{"formula": "Li₂MgCl₄", "sg": "Cmmm, orthorhombic", "xc": "r2SCAN meta-GGA", "formation energy [eV per atom]": -2.1}
{"formula": "PrW4C4", "sg": "I4/m", "xc": "r2SCAN meta-GGA", "volume [Å³ per atom]": 13}
{"formula": "KCu₄P₂", "sg": "Cmmm, orthorhombic", "xc": "r2SCAN meta-GGA", "volume [Å³ per atom]": 17}
{"formula": "Rb2NaBiF6", "sg": "Fm-3m", "xc": "r2SCAN meta-GGA", "mean electron effective mass [electron masses]": 1.77}